Computed values

crystal & system & functional & remark & O 1s binding energy shift in the initial-state approximation, relative to the O mean in the pristine film [eV] & initial-state O 1s core-level binding energy shift relative to the same atom in the defect-free structure [eV] \\
\hline
amorphous oxide of In and Ga in the atomic ratio 1:2 & O atom (neighbours Ga at 1.88 Å (which has 5 O), In at 2.16 Å (5 O), In at 2.20 Å (5 O), Ga at 2.20 Å (5 O); 1.39 Å from the defect) at an O vacancy (charge 0; the missing O was bonded to 2 In and 2 Ga; nearest metals In at 1.8 Å, Ga at 2.1 Å, Ga at 2.1 Å, In at 2.6 Å and Ga at 3.3 Å) & r2SCAN & not checked against measurements; a learned potential made the glass; with the core hole its sign may differ & 0.69 & 1.26 \\